| Compound | Case | Functional | Remark | Result |
|---|---|---|---|---|
| SiO2(101) (α-cristobalite, 4.9 single silanols/nm²) | band of the antisymmetric C-H stretch of CH2 bonded to two C (one mode per cell) at the reacting site before the step O-Ru(EtCp)* + N2H4 → O-Ru(NHNH2)* + EtCpH (earlier: Ru(EtCp)(dmpd) binds at O-H and loses dmpd as Hdmpd; dmpd = 2,4-dimethylpentadienyl), 1.6 nm² surface cell | r²SCAN+rVV10 | - | average length of the stretching bonds 1.097 Å; Cartesian spring constant between the bonded atoms along the internuclear axis 28.8 eV/Å² |
| amorphous Si3N4 slab bearing 4.3 NH2 and 4.3 NH per square nanometer of surface | band of the antisymmetric N-H stretch of NH2 bonded to Si (the higher in wavenumber of 2 such; one mode per cell) at the reacting site before the step N-H* + SiMe3(NMe2) → N-SiMe3* + HNMe2, 1.2 nm² surface cell | PBEsol | one small patch, and a learned potential made the glass | average length of the stretching bonds 1.022 Å |
| a-InGaZnO4 (6.9 OH/nm²) | band of the C-C stretch of CH3 bonded to C (mixed with the O-C stretch of CH bonded to two C and O; the lower in wavenumber of 2 such; one mode per cell) at the reacting site after the step O-AlMe(OiPr)* + H2O → O-Al(OH)(OiPr)* + CH4 (earlier: AlMe2(OiPr) monomer binds at O-H and loses Me as CH4), 1.2 nm² surface cell | PBEsol | one small patch, and a learned potential made the glass; the product may have lower forms | average length of the stretching bonds 1.514 Å |
| Mo(110)-(2×1)-O surface, 0.5 ML O in threefold hollows | band of the N-H stretch of NH bonded to two Mo and N (one mode per cell) at the reacting site after the step N2H4 → NHNH2* + H* (N2H4 dissociates at a bond to H), 1.1 nm² surface cell | PBEsol | the product may have lower forms | average length of the stretching bonds 1.031 Å |
| aminated m-HfO2(001) (bridging NH2: 3.8 nm⁻², bridging OH: 3.8 nm⁻²) | band of the Hf-N stretch of NH bonded to three Hf (mixed with the bend of NH bonded to three Hf; the higher in wavenumber of 2 such; one mode per cell) at the reacting site after the step N-H* + HfCl4 → N-HfCl3* + HCl, 1.1 nm² surface cell | rev-vdW-DF2 | the product may have lower forms | average length of the stretching bonds 2.081 Å |